Calculated properties

r²SCAN+rVV10 predicts that monoclinic BiCuO2 in P21/m, No. 11 has an E_form of -1.0 eV atom⁻¹.

r²SCAN predicts that BaAl2O(BO3)2 in R32 has an E_form of -3.1 eV atom⁻¹.